Calculated properties

cubic CrPTe in P213, No. 198 by r2SCAN and PBEsol+U → static k value 21
orthorhombic Sr3CaSb2S in Immm, No. 71 by r2SCAN and r2SCAN+rVV10 → static k value 51
shannonite (dilead oxycarbonate) by r²SCAN → static k value 18
tetragonal Cs2KMnF6 in I4/mmm, No. 139 by r2SCAN+U and HSE06 → static k value 7
Ba2GeO4 in P21/c by r²SCAN → static k value 17
matlockite (lead fluorochloride) in P4/nmm, No. 129 by r²SCAN → static k value 45
orthorhombic Rb6Si10O23 in Amm2, No. 38 by r²SCAN → static k value 6
BaTi2(P2O7)2 in C2/c by r2SCAN+U and HSE06 → static k value 10
Mn(SO2)2(AsF6)2 in Fdd2 by r2SCAN+U and HSE06 → static k value 4
CaSi2O5 in P-1 by r²SCAN → static k value 9
trigonal GaSiSe3 in P-31m, No. 162 by r2SCAN and r2SCAN+rVV10 → static k value 16
monoclinic YSnF7 in P21, No. 4 by r²SCAN → static k value 6
trigonal CoAs2O6 in P-31m, No. 162 by PBEsol+U → static k value 12
monoclinic AgIr(SO4)2 in C2/m, No. 12 by r²SCAN (remark: has imaginary modes) → static k value 7
orthorhombic RbVO2(SO4) in P212121, No. 19 by r²SCAN → static k value 9
orthorhombic BaY2ZnO5 in Pnma, No. 62 by r²SCAN → static k value 19 [measured: static permittivity = 15.4 (ceramic, microwave frequency)]